A surface Ir atom (bonded to O and 9 Ir, and to In of the adsorbate; 1.2 Å below the adsorbate-free surface's top heavy atom; one of 3 alike) beside reacted InMe3 (split into CH3In (on Ir) and 2 × CH3 (on Ir)) on Ir(111), with a quarter layer of O in fcc hollows (2×2) (coverage 0.98 per nm²) was studied in r2SCAN+rVV10 (remark: other products may be lower), where its d_Ir-O equals 2.07 Å, its Ir-Ir bond length (min) equals 2.69 Å, its length of the longest iridium–iridium bond equals 2.78 Å and its d(Ir–In_ads) equals 2.69 Å.